Simulation summary

r²SCAN run on FeGaLa₃S₇ (No. 173), spins ferromagnetic finished: near-Fermi-level density of states (DOS, window half-width ≈ 0.4 eV) = 0.261 states/eV per atom, spin polarisation in the vicinity of the Fermi level = -26.62 %, largest single-site spin moment (m_max) = 3.257 Bohr magnetons
rev-vdW-DF2+U run on NiO₂Zn (No. 160), spins parallel finished: near-Fermi-level density of states (DOS, window half-width ≈ 0.4 eV) = 0.270 states/eV per atom, spin polarisation in the vicinity of the Fermi level = -99.85 %, largest single-site spin moment (m_max) = 1.648 Bohr magnetons
r2SCAN+D3(BJ)+SOC run on AlIn₄Mg₂Sn₄Zn (No. 23) (remark: doubtful) finished: near-Fermi-level density of states (DOS, window half-width ≈ 0.4 eV) = 0.337 states/eV per atom
r2SCAN+D3(BJ) run on Ag₂F₈P (No. 12) finished: near-Fermi-level density of states (DOS, window half-width ≈ 0.4 eV) = 0.230 states/eV per atom
mBEEF run on NiPd₉Sb₂ (No. 123) finished: near-Fermi-level density of states (DOS, window half-width ≈ 0.4 eV) = 0.722 states/eV per atom, spin polarisation in the vicinity of the Fermi level = -38.54 %, largest single-site spin moment (m_max) = 1.145 Bohr magnetons
HSE06 run on As₃GaIn₂ (No. 12), +1% biaxial strain in the (001) plane finished: near-Fermi-level density of states (DOS, window half-width ≈ 0.4 eV) = 0.257 states/eV per atom
r²SCAN run on Sn₃Y (No. 123), on the lattice of NpSn3 finished: near-Fermi-level density of states (DOS, window half-width ≈ 0.4 eV) = 0.467 states/eV per atom, highest Γ-point phonon frequency of the simulation cell = 151.2 1/cm
PBEsol run on C₂Mn₆O (No. 136) finished: near-Fermi-level density of states (DOS, window half-width ≈ 0.4 eV) = 0.908 states/eV per atom, spin polarisation in the vicinity of the Fermi level = 3.77 %, largest single-site spin moment (m_max) = 1.992 Bohr magnetons
HSE06 run on CuMgSb₄Sn₂ (No. 82) finished: near-Fermi-level density of states (DOS, window half-width ≈ 0.4 eV) = 0.293 states/eV per atom
r²SCAN run on Hf₂In₄O₁₂W (No. 1) finished: near-Fermi-level density of states (DOS, window half-width ≈ 0.4 eV) = 0.254 states/eV per atom
AM05+SOC run on Se₂V (No. 164), spins ferromagnetic finished: near-Fermi-level density of states (DOS, window half-width ≈ 0.4 eV) = 0.682 states/eV per atom, largest single-site spin moment (m_max) = 0.002 Bohr magnetons
MGGAC run on NiAgB2F8 (P-3m1) (remark: doubtful: the average over energy may be far from the value at the Fermi level itself, and can even change the other way) finished: near-Fermi-level density of states (DOS, window half-width ≈ 0.4 eV) = 0.304 states/eV per atom
HSE06 run on NiPV₆ (No. 143) finished: near-Fermi-level density of states (DOS, window half-width ≈ 0.4 eV) = 0.721 states/eV per atom
rev-vdW-DF2 run on simple cubic Si, started as R-3m finished: near-Fermi-level density of states (DOS, window half-width ≈ 0.4 eV) = 0.450 states/eV per atom, E − E(Pm3̄m) = 3.84 meV/atom
r²SCAN run on As₄GaIn₅P₂ (No. 99), at 1.5 GPa finished: near-Fermi-level density of states (DOS, window half-width ≈ 0.4 eV) = 0.447 states/eV per atom
PBEsol run on MnPt2Pd8 (C2/m), no spin finished: near-Fermi-level density of states (DOS, window half-width ≈ 0.4 eV) = 1.652 states/eV per atom, total energy relative to the ferromagnetically initialized calculation = 1339 meV per Mn atom
r2SCAN+SOC run on Ge₄Ir₅RuTa₂ (No. 139), +2.4% biaxial strain in the (001) plane finished: near-Fermi-level density of states (DOS, window half-width ≈ 0.4 eV) = 0.567 states/eV per atom
r²SCAN run on BaGa₂MgZn (No. 22) finished: near-Fermi-level density of states (DOS, window half-width ≈ 0.4 eV) = 0.423 states/eV per atom, energy relative to the I4̄m2 ordering = -3.895 meV/atom
PBEsol run on NiAsO2 (P1), spins ferromagnetic finished: near-Fermi-level density of states (DOS, window half-width ≈ 0.4 eV) = 0.400 states/eV per atom, spin polarisation in the vicinity of the Fermi level = -19.04 %, largest single-site spin moment (m_max) = 0.801 Bohr magnetons
PBEsol run on Ru₂V₃ (No. 12) finished: near-Fermi-level density of states (DOS, window half-width ≈ 0.4 eV) = 0.936 states/eV per atom, arithmetic mean of the Voigt and Reuss shear moduli = 123.2 GPa, E_Hill = 319.6 GPa, highest Γ-point phonon frequency of the simulation cell = 304.1 1/cm, νH = 0.297, vL (polycrystal) = 6.866 km s⁻¹
HSE06 run on AlAs₃Ga₅N₃ (No. 156), on the lattice of In5AlN3As3 finished: near-Fermi-level density of states (DOS, window half-width ≈ 0.4 eV) = 0.111 states/eV per atom
SOGGA run on BaCo₄P₈Sr (No. 123) finished: near-Fermi-level density of states (DOS, window half-width ≈ 0.4 eV) = 0.562 states/eV per atom
r²SCAN run on O₈Ta₃ (No. 51), -0.75% uniaxial strain along [010] finished: near-Fermi-level density of states (DOS, window half-width ≈ 0.4 eV) = 0.405 states/eV per atom, strain energy = 1.375 meV/atom, uniaxial tensile stress (negative in compression) = -4.463 GPa
PBEsol run on CuPt (No. 59) finished: near-Fermi-level density of states (DOS, window half-width ≈ 0.4 eV) = 0.669 states/eV per atom, arithmetic mean of the Voigt and Reuss shear moduli = 53.73 GPa, E_Hill = 148.9 GPa, νH = 0.386, vL (polycrystal) = 4.269 km s⁻¹, polycrystalline shear wave velocity = 1.838 km s⁻¹
GFN1-xTB (tight binding) run on C₃Ge₄Si₅ (No. 156), +0.8% biaxial strain in the (0001) plane finished: near-Fermi-level density of states (DOS, window half-width ≈ 0.4 eV) = 0.130 states/eV per atom, strain energy = 1.189 meV/atom, average in-plane normal stress (+ tensile, − compressive) = 1.424 GPa
PBEsol run on In₂NiO₄ (No. 227), spins ferromagnetic finished: near-Fermi-level density of states (DOS, window half-width ≈ 0.4 eV) = 0.448 states/eV per atom, spin polarisation in the vicinity of the Fermi level = -98.99 %, largest single-site spin moment (m_max) = 1.556 Bohr magnetons
vdW-DF3-opt2 run on C₅GeSi₁₀ (No. 156), at 4 GPa finished: near-Fermi-level density of states (DOS, window half-width ≈ 0.4 eV) = 0.262 states/eV per atom
LDA run on Re₂SSeTe₂ (No. 156) finished: near-Fermi-level density of states (DOS, window half-width ≈ 0.4 eV) = 0.851 states/eV per atom
r2SCAN-L run on S₃SrY₂ (No. 164), P-3m1 order with 33% unlike pairs finished: near-Fermi-level density of states (DOS, window half-width ≈ 0.4 eV) = 0.340 states/eV per atom
PBEsol run on Pb₃Si₁₃ (No. 160), at 2 GPa finished: near-Fermi-level density of states (DOS, window half-width ≈ 0.4 eV) = 0.176 states/eV per atom
optB88-vdW run on Ru6Al4SiGe (C2/m), +0.5% uniaxial strain along [100] finished: near-Fermi-level density of states (DOS, window half-width ≈ 0.4 eV) = 0.564 states/eV per atom
HSE06+D3(BJ) run on HfTiTa2Se2Te6 (P1) finished: near-Fermi-level density of states (DOS, window half-width ≈ 0.4 eV) = 0.427 states/eV per atom